Calculated properties

| Compound | Functional | Remark | Result |
|---|---|---|---|
| surface reaction Ru(C2H5)* + O* ⟶ Ru(C2H4)* + OH* on the Ru(0001) slab | harmonic transition-state theory on optB88-vdW//rev-vdW-DF2 | the same calculation in rev-vdW-DF2 missed its lab check on barriers | log10 of the forward rate constant in s⁻¹ at 200 °C, per site at unit coverages 2.3; log10 of the forward rate constant in s⁻¹ at 300 °C, per site at unit coverages 4.1; log10 of the forward rate constant in s⁻¹ at 400 °C, per site at unit coverages 5.3; log10(k_rev/s⁻¹) at 300 °C, per site at unit coverages 8.8 |
| dissociation step *CCC → *C2 + *C on the (110) facet of Mo | harmonic transition-state theory on RPBE//rev-vdW-DF2 | - | log10(kf/s⁻¹) at 200 °C 3.9; log10(kf/s⁻¹) at 300 °C 5.5; log10(kf/s⁻¹) at 400 °C 6.7; log10(k_rev/s⁻¹) at 300 °C, per site at unit coverages -0.6 |